Q: What does rVV10 give for Nb3S4 [P-3m1]?
A: The N(E) within ~0.4 eV of E_F is 0.344 states/eV per atom.

Q: What does optPBE-vdW give for a Ta substitutional on Ti in cubic SnNi2Ti [Fm-3m, No. 225] (1 in 8)?
A: The N(E) within ~0.4 eV of E_F is 0.659 states/eV per atom.

Task: estimate the r2SCAN+SOC result for a neutral Rh vacancy in Zr3IrRh2Zn3 [P31m] (27-atom cell).
Answer: N(E) within ~0.4 eV of E_F 0.702 states/eV per atom

Q: What does DFT (PBEsol) give for a Ta substitutional on Mo (8-fold site) in tetragonal CoMo3V4 [P4/mmm, No. 123] (1 in 12)?
A: The N(E) within ~0.4 eV of E_F is 0.963 states/eV per atom, the spin polarisation near the Fermi level is 7.61 %, the total magnetization of the cell is 3.693 μ_B and the largest on-site spin moment is 0.852 μ_B.

Task: estimate the HSE06 hybrid DFT result for In substituting for Ta in rock-salt TaC [Fm-3m] (1 in 27).
Answer: N(E) within ~0.4 eV of E_F 0.225 states/eV per atom

Task: estimate the r2SCAN meta-GGA result for tetragonal Ni3Ti2Sc [P4/mmm, No. 123].
Answer: N(E) within ~0.4 eV of E_F 0.938 states/eV per atom

Task: estimate the DFT-LDA result for a substitutional Pt atom in face-centered cubic Ir (1 in 27).
Answer: N(E) within ~0.4 eV of E_F 0.946 states/eV per atom

Q: What does DFT (PBEsol) give for O substituting for N (next to 2 Hf and 4 Nb) in HfNb4N5 [I4/m] (1 in 20)?
A: The N(E) within ~0.4 eV of E_F is 0.316 states/eV per atom.

Task: estimate the DFT (PBEsol) result for a Sc substitutional on Zr (12-fold site) in tetragonal Zr5Te4 [I4/m, No. 87] (1 in 15).
Answer: N(E) within ~0.4 eV of E_F 0.690 states/eV per atom

Q: What does DFT (PBEsol) give for Pd substituting for Rh in NbRh [P4/mmm] (25% Pd)?
A: The N(E) within ~0.4 eV of E_F is 0.810 states/eV per atom.

Task: estimate the vdW-DF-C09 result for rhombohedral Ag6NbTa2 [R-3m, No. 166].
Answer: N(E) within ~0.4 eV of E_F 0.397 states/eV per atom

Q: What does r2SCAN meta-GGA give for the neutral C interstitial in tetragonal AuPtMg2Ba [I4mm, No. 107] (25-atom cell)?
A: The N(E) within ~0.4 eV of E_F is 0.388 states/eV per atom.

Q: What does DFT (PBEsol) give for tetragonal Nb7SrO9 [P4/mmm, No. 123]?
A: The N(E) within ~0.4 eV of E_F is 0.290 states/eV per atom.

Task: estimate the HSE06 hybrid DFT result for Rh2Si [Pnma].
Answer: N(E) within ~0.4 eV of E_F 0.477 states/eV per atom

Task: estimate the r2SCAN meta-GGA result for cubic Fe3O4 [Fd-3m, No. 227].
Answer: N(E) within ~0.4 eV of E_F 0.479 states/eV per atom, spin polarisation near the Fermi level -99.90 % and largest on-site spin moment 3.962 μ_B
In experiments on Fe3O4 (Fd-3m), the ordered moment is 3.6 μB (single crystal, for Fe, 298 K, B (octahedral) site, possibly 1.2% Ti, room temperature uncertain).

Q: What does HSE06 hybrid DFT give for a Si substitutional on B in rhombohedral InCaB2O6 [R-3, No. 148] (1 in 8) (remark: doubtful: the cell isn't fully relaxed)?
A: The N(E) within ~0.4 eV of E_F is 0.327 states/eV per atom.